Simulation summary

We ran AM05 on Ba3Fe2O9Sc (P-3m1) and found that its density of states within about 0.4 eV of the Fermi level is 0.295 states/eV per atom, its spin polarisation near the Fermi level is -2.66 % and its largest spin moment on one atom is 2.587 μB.